Calculated properties

Calculations on a surface O atom (bonded to 3 Hf, and to Hf of the adsorbate; 1.0 Å below the adsorbate-free surface's top heavy atom) beside the adsorbed product of the step (O)2Hf(C5H5)(NMe2)* + H2O → (O)2Hf(C5H5)(OH)* + HNMe2 (earlier: HfCp(NMe2)3 binds at O-H and loses NMe2 as HNMe2, then the grafted group loses NMe2 as HNMe2 to another O-H) on HfO₂(-111) (monoclinic, hydroxylated, 2.3 terminal OH nm⁻² + 2.3 bridging OH nm⁻²) (coverage 0.76 × 10¹⁴ cm⁻²) with r²SCAN ΔSCF on r²SCAN+rVV10 geometries (remark: its lab check passed, but had no case like this; the product may have lower forms) yield an O 1s binding energy (referenced to the vacuum level of the adsorbate-free surface, calibrated to one measured line) of 535.40 eV, an O 1s chemical shift referenced to the substrate's own O 1s line of 0.19 eV, an initial-state O 1s chemical shift referenced to the substrate signal of 0.22 eV and a final-state (screening) contribution to the O 1s binding energy shift from the substrate line of -0.03 eV. Calculations on a surface O atom (bonded to Si, and to Hf of the adsorbate; 0.4 Å below the adsorbate-free surface's top heavy atom) beside the adsorbed product of the step Hf-O-H* + Hf(NMe2)4 → Hf-O-Hf(NMe2)3* + HNMe2 (earlier: HfCl4 binds at O-H and loses Cl as HCl, then H2O replaces the grafted group's Cl with OH, releasing HCl (three times)) on α-cristobalite SiO2(101) with 4.9 single silanols per nm² (coverage 0.61 per nm²) with PBEsol ΔSCF on r²SCAN+rVV10 geometries (remark: its lab check passed, but had no case like this; the product may have lower forms) yield an O 1s binding energy (referenced to the vacuum level of the adsorbate-free surface, calibrated to one measured line) of 537.01 eV and an O 1s chemical shift referenced to the substrate's own O 1s line of -0.93 eV. With r²SCAN ΔSCF on r²SCAN+rVV10 geometries, we obtain for a surface O atom (bonded to H and 2 Al, and to Al of the adsorbate; donating 2 H bonds to O; 0.2 Å above the adsorbate-free surface's top heavy atom) beside reacted AlMe (turned into CH4Al (with H from the slab, on O)) on (0001)-oriented α-Al₂O₃ with its surface hydroxylated to 15.3 bridging OH per nm² (coverage 0.73 × 10¹⁴ cm⁻²) (remark: its lab check passed, but had no case like this; other products may be lower) an O 1s binding energy (referenced to the vacuum level of the adsorbate-free surface, calibrated to one measured line) of 536.68 eV, an O 1s chemical shift referenced to the substrate's own O 1s line of 2.44 eV, an initial-state O 1s chemical shift referenced to the substrate signal of 1.81 eV and a final-state (screening) contribution to the O 1s binding energy shift from the substrate line of 0.63 eV.